## calcium hafnium titanium nitride (Ca₂HfTiN₄) (space group No. 10)
r²SCAN results
cohesive energy per atom with spin-orbit coupling (SOC): 5.94 eV per atom